Simulation summary

The adsorbed product of the step SiMe3(NMe2) → SiMe3* + NMe2* on 0.5 ML O(3-fold hollow)/Mo(110)-(2×1) (surface coverage 0.89 nm⁻²) was studied in r²SCAN on r²SCAN+rVV10 geometries (remark: the product may have lower forms), where its work function with the adsorbate equals 3.95 eV.